Formula & Symmetry & System & Method & Remark & Result \\
\hline
alpha-Al2O3 & R-3c & C on O's site next to a vacancy of O, charge 0, C1 symmetry, local vibrational mode: the highest of 2 & RPBE at r2SCAN's lattice & its lab check passed, but had no case like this & harmonic wavenumber 1057 cm-1 \\
elementary step cyclo[CCCH2CH2CCCH2CH]* + O* -> cyclo[CCCH2CHCCCHCH2]* + OH* on the Rh(211) surface & - & - & harmonic transition-state theory on r2SCAN+rVV10//rev-vdW-DF2 & the same calculation in rev-vdW-DF2 missed its lab check on barriers; the slab's lower magnetic state isn't used & log10 of the forward rate constant in s⁻¹ (200 °C, per site at unit coverages) -0.6; log10 of the forward rate constant in s⁻¹ (300 °C, per site at unit coverages) 1.8; log10 of the forward rate constant in s⁻¹ (400 °C, per site at unit coverages) 3.5; log10 of the backward rate constant in s⁻¹ (300 °C, per site at unit coverages) -0.6 \\
one Sn adatom on unsupported puckered single-layer SnSe & - & - & rev-vdW-DF2 & an unsure charge correction; its spin or shape changed in this method; such values missed their lab check & transition level above valence band (-1/-2) 1.26 eV; transition level below conduction band (-1/-2) -0.25 eV; transition level relative to the vacuum level (-1/-2) -3.27 eV \\
the gas-phase addition WO2Cl2 + Si2H6 → W(SiH3O)2Cl2 & - & - & ωB97M-V//ωB97X-D3(BJ) & spin-contaminated & Eckart tunneling factor at the highest transition state (100 °C, singlet path) 1.1; Eckart tunneling factor at the highest transition state (200 °C, singlet path) 1.1; Eckart tunneling factor at the highest transition state (300 °C, singlet path) 1.1; Eckart tunneling factor at the highest transition state (400 °C, singlet path) 1 \\
beta-Si3N4 & P63/m & C on N's site next to C on Si's site, charge +1, C1 symmetry, local vibrational mode: the 3rd highest of 4, in a phonon gap & r2SCAN meta-GGA & the structure may be metastable in r2SCAN; less sure, as it changed much in a smaller cell; may lie within the host's longitudinal optical band & angle of the motion from the c axis (for the defect's C nearest to N) 65 degrees \\
In-Ga-Zn oxide (amorphous, 3:1:1 metal atomic ratio) & - & In atom (bonded to 5 O; 3.31 Å from the defect) at an O vacancy (charge 0; the missing O was bonded to 2 In and 1 Zn; nearest metals In at 1.7 Å, Zn at 1.8 Å, In at 1.9 Å, In at 3.3 Å and Zn at 3.3 Å) & HSE06 on r2SCAN geometries & such values missed their lab check, which had only other elements; a learned potential made the glass; it may ionize in a larger cell; includes a lasting rearrangement of the glass & quadrupole coupling C_Q of ¹¹⁵In 93 MHz \\
clean Co(0001) & - & Si atom (in Cl2Si; bonded to 2 Cl, and to 2 Co of the surface) of reacted SiH2Cl2 (split into Cl2Si (on Co) and 2 × H (on Co)), θ = 1.19 nm⁻² & PBEsol ΔSCF on r2SCAN+rVV10 geometries & not checked against measurements; other products may be lower & core-level Si 2p3/2 binding-energy shift (relative to Si bonded to 2 H and 2 Cl in gaseous SiH2Cl2, after adding the adsorbate-free surface's work function) -3.16 eV \\
low-density non-crystalline InGaZnO4 (mass density 4.75 g/cm³) & - & O atom (bonded to 1 In, 1 Ga and 1 Zn; 3.60 Å from the defect) at interstitial H (charge -1; as a hydroxyl; nearest metals Zn at 2.6 Å, In at 2.8 Å, In at 2.8 Å, Zn at 2.9 Å and Zn at 3.1 Å) & LAK on r2SCAN geometries & such values missed their lab check; a learned potential made the glass; it may ionize in a larger cell; metals trap two of the electrons, and in HSE06 such forms are almost never as stable as charge +1; the sign means little, as η is near 1 & quadrupole coupling C_Q of ¹⁷O -4.41 MHz \\
In-Ga-Zn oxide (amorphous, 1:2:1 metal atomic ratio) & - & Ga atom (with a share of the trapped electrons; neighbours O at 1.85, 1.87 and 1.95 Å; nearest metal In at 2.56 Å; 1.63 Å from the defect) at an O vacancy (charge 0; the missing O was bonded to 1 In, 2 Ga and 1 Zn; nearest metals Ga at 1.6 Å, In at 1.7 Å, Ga at 2.1 Å, Zn at 2.5 Å and Zn at 3.6 Å) & HSE06 on r2SCAN geometries & such values missed their lab check; a learned potential made the glass & quadrupole coupling C_Q of ⁷¹Ga 26.6 MHz; field-gradient asymmetry η 0.54 \\
amorphous SiO2 with 4.1 OH per nm² & - & reaction O-H* + Hf(OtBu)4 → O-Hf(OtBu)3* + tBuOH (Hf(OtBu)4 = tetrakis(tert-butoxo)hafnium) at a full inhibitor layer of bis(dimethylamino)dimethylsilane (bound by SiMe2(NMe2)2 + H* → SiC4H12N* + C2H7N; 2.1 per nm²), 1.45 nm² cell & rev-vdW-DF2//r2SCAN+rVV10 & not checked against measurements; crowded by its periodic images; one patch of a glass that a learned potential made; the slab has a lower form & activation barrier (from the adsorbed state) 1.86 eV \\
the reaction C2H2* → 2 CH* on Ir(111) precovered with 7.8 CH per nm² & - & 1.03 nm² cell & rev-vdW-DF2 & not checked against measurements & reaction energy (each species adsorbed separately) -0.13 eV \\
cubic C & Fd-3m & N_C–Si_C pair, charge +1, atom: C with 3 C at 1.52 to 1.55 Å and 1 N at 1.54 Å, 1.5 Å from the defect & r2SCAN ΔSCF & such values missed their lab check & core-level C 1s binding-energy shift (relative to the perfect crystal) 2.24 eV; initial-state part of the C 1s shift (relative to the perfect crystal) 2.29 eV; final-state (screening) part of the C 1s shift (relative to the perfect crystal) -0.05 eV \\
Si(100)-p(2×2) (clean, buckled dimers) & - & surface Si atom (bonded to 3 Si, and to Al of the adsorbate; 0.3 Å below the adsorbate-free surface's top heavy atom) beside reacted AlMeCl2 (split into AlCl2 (on Si) and CH3 (on Si)), θ = 0.85 nm⁻² & r2SCAN on r2SCAN+rVV10 geometries & other products may be lower & Bader charge of Si (ground state) -0.52 e; Bader charge of Si (with the core hole, counting its charge) -1.58 e \\
In-Ga-Zn oxide (amorphous, 3:1:2 metal atomic ratio) & - & O atom (bonded to 1 In, 1 Ga and 1 Zn; 2.74 Å from the defect) at an O vacancy holding two H (charge +2; as one H on metal and a hydroxyl; the missing O was bonded to 2 In and 1 Ga; nearest metals Ga at 1.8 Å, In at 2.2 Å, In at 2.4 Å, Ga at 3.4 Å and Zn at 3.5 Å) & LAK on r2SCAN geometries & such values missed their lab check; a learned potential made the glass & quadrupole coupling C_Q of ¹⁷O 4.65 MHz \\
polar orthorhombic (Pca21) ZrO2 with C on 3.12% of the cation sites & - & stress-free, one quasi-random Zr31CO64 cell, single domain, axis 1 the long one and 3 along the polarization as counted from fluorite & DFT-LDA & not checked against measurements & piezoelectric constant d33 -2.5 pm/V; piezoelectric constant d31 -0.6 pm/V; piezoelectric constant d32 -2.7 pm/V; piezoelectric constant d15 -1.7 pm/V; piezoelectric constant d24 8.3 pm/V; piezoelectric constant d33,f of a clamped film (along c) -3.71 pm/V \\
Al,Ge-codoped polar orthorhombic (Pca2_1) Hf0.5Zr0.5O2 with Al on 6.25% and Ge on 3.12% of the cation sites and compensating vacancies on 1.56% of the O sites & - & cell and ions relaxed to zero stress, single Zr15Hf14Al2GeO63 SQS cell & HSE06 hybrid DFT & the polar phase is strongly distorted & mean static permittivity (at fixed strain) 26.8; static permittivity along the long axis a (at fixed strain) 19.4; static permittivity along b (at fixed strain) 27.1; static permittivity along the polar axis c (at fixed strain) 33.9 \\
regular Al–O bond near the amorphous Al2O3/bixbyite In2O3(001) heterojunction & - & 2.8 Å into the amorphous Al2O3 from interface 1, total charge 0, reaction: Al-O + H2 → Al-H + H-O & r2SCAN meta-GGA & one path at one site in one model; the bonds that change differ from those named; not checked against measurements & forward barrier 0.84 eV; reverse barrier 0.62 eV; reaction energy (final less initial state) 0.21 eV \\
tetragonal WSi2 & I4/mmm & gold diffusion via vacancies, W sublattice, paired with V_W, rich limits at the elemental references or the onset of spontaneous vacancy formation, other compounds not considered & optB86b-vdW on r2SCAN geometries & the same calculation in r2SCAN missed its lab check; may not be converged with the cell's size; an upper bound; diffusion in real samples may be far faster & activation energy of diffusion with equilibrium vacancies (W-rich) 8.96 eV; activation energy of diffusion with equilibrium vacancies (Si-rich) 8.04 eV \\
gaseous WMeCl5 & - & - & PBE0-D3(BJ) & - & W-C distance (centre to ligand) 2.144 Å; shortest W-Cl distance (centre to ligand) 2.264 Å; longest W-Cl distance (centre to ligand) 2.345 Å; intrinsic atomic orbital charge on the central W 1.39 e; Bader charge on the central W 2.49 e \\
gas-phase ion-pair formation e⁻ + MeOCH2CH2OMe → CH3OCHCH2OCH3⁺ + H⁻ + e⁻ & - & parent molecule: 1,2-dimethoxyethane & r2SCAN-D4//ωB97X-D3(BJ) & not checked against measurements & thermochemical threshold energy at 0 K 9.52 eV \\
oxygen dangling bond (two aluminum neighbors) with added hydrogen close to the interface of amorphous Al2O3 on single-layer MoS2 & - & distance from interface 2 into the amorphous Al2O3: 2.0 Å & HSE06+D3(BJ) & one site in one model; shallow levels aren't counted; a lower structure may be missing; a lower state of another sort isn't counted & stable charge across the gap of monolayer MoS2 0.00 e \\
amorphous In-Ga-Zn oxide (In:Ga:Zn = 10:1:1) & - & O atom (bonded to 3 In and 1 Ga; 2.76 Å from the defect) at an O vacancy holding one H (charge +1; as H on metal; the missing O was bonded to 4 In; nearest metals In at 2.0 Å, In at 2.3 Å, In at 2.6 Å, In at 2.7 Å and Ga at 3.4 Å) & r2SCAN meta-GGA & such values missed their lab check; a learned potential made the glass; the sign means little, as η is near 1 & quadrupole coupling C_Q of ¹⁷O 2.14 MHz; field-gradient asymmetry η 0.95 \\
C vacancy near the SiO2/4H-SiC interface, with SiO2 on both polar faces & - & 4H-SiC(000-1) C face against SiO2, interface 2, 5.8 Å into the 4H-SiC, 4 Si nearest neighbours & HISS & one site in one model; the same calculation in HSE06 missed its lab check & transition level above valence band of 4H-SiC (+2/+1) 1.93 eV; transition level above valence band of 4H-SiC (+1/0) 2.02 eV; transition level above valence band of 4H-SiC (0/-2) 3.12 eV \\
gaseous NbF5(OH2) & - & name: aquapentafluoroniobium & ωB97M-V//ωB97X-D3(BJ) & - & F 2p share of the orbital emptied by vertical ionization 77 %; O 2p share of the orbital emptied by vertical ionization 22 %; root-mean-square radius of the orbital emptied by vertical ionization 1.9 Å \\
H-terminated Si(001)-(2×1) with one subsurface C atom directly below the reaction site & - & reaction Si2H6(g) + H* → SiH3* + SiH4(g) (exchange with a surface group; the molecule's Si atom gives one of its own H atoms to the leaving group, and takes the surface's) at a surface Si atom, lateral cell area of 2.36 nm² & transition-state theory on ωB97M-V//r2SCAN+rVV10 & not checked against measurements & log10 of the rate constant of crossing the barrier in s⁻¹ (from the adsorbed state, 800 °C) 3.4; log10 of the rate constant of crossing the barrier in s⁻¹ (from the adsorbed state, 1000 °C) 4.8 \\
L12 ScAl3 & - & Cr_Al center & RPBE & not checked against measurements & lowest principal value of the elastic dipole (positive if it expands the crystal) 0.6 eV; middle principal value of the elastic dipole (positive if it expands the crystal) 0.6 eV; highest principal value of the elastic dipole (positive if it expands the crystal) 1.0 eV \\
O_i defect in amorphous In-Ga-Zn oxide, cation ratio In:Ga:Zn = 3:2:1 & - & at a site where it rests at charge 0 as a peroxide ion, with O bonded to Ga at 1.93 Å, In at 2.28 Å, and O bonded to In at 2.25 Å & DD-PBE0 & a learned potential made the glass; not checked against measurements, and a related check on crystals missed; a single hole may be bound too weakly; one site in one model; includes a lasting rearrangement of the glass; a lower form of another sort isn't counted & effective correlation energy U -1.92 eV \\
H/Pt(111) with 5.0 H atoms nm⁻² adsorbed on the originally clean surface & - & reaction H(g) → H(surface), A = 0.80 nm² per surface cell & rev-vdW-DF2//r2SCAN+rVV10 & r2SCAN+rVV10 missed its lab check; r2SCAN+rVV10's magnetism here may be an artefact & mean reaction energy (from zero up to this coverage) -2.89 eV \\
monoclinic ZrO2 of space group P21/c doped with Y (6.25% of cation sites) and Ga (6.25% of cation sites), compensated by vacancies on 3.12% of O sites & - & cell and ions relaxed to zero stress, single Zr28Y2Ga2O62 SQS cell & r2SCAN+rVV10 & - & effective coordination number of Y 6.7; mean bond length of Y 2.266 Å; effective coordination number of Zr 6.5; mean bond length of Zr 2.134 Å; effective coordination number of Ga 5.3; mean bond length of Ga 1.974 Å \\
splitting of surface-bound SiH3N(C(CH3)(NCH3))(CH3) into surface-bound SiH2N(C(CH3)(NCH3))(CH3) and one H adatom on the CoSi2(111) slab terminated by silicon & - & - & r2SCAN+rVV10//rev-vdW-DF2 & not checked against measurements & reaction energy (each species adsorbed separately) -1.90 eV \\
TS for the homogeneous vapor-phase exchange of ligands that converts MoF6 and SiH2Cl2 into MoClF5 and SiH2ClF & - & singlet PES & ωB97X-D3(BJ) & - & magnitude of the imaginary frequency 161 cm-1; total Hirshfeld charge on the first reactant's atoms 0.00 e \\
bare C54-TiSi2(001) & - & surface Ti atom (bonded to H and 8 Si, and to C and Zn of the adsorbate; 0.1 Å above the adsorbate-free surface's top heavy atom; one of 2 alike) beside intact adsorbed ZnEt2, coverage 0.64 per nm² & PBEsol ΔSCF on r2SCAN+rVV10 geometries & its lab check passed, but had no case like this; the thin slab distorts; the surface is metastable, as it has a lower form & core-level Ti 2p3/2 binding-energy shift (relative to the substrate's own line) 0.67 eV \\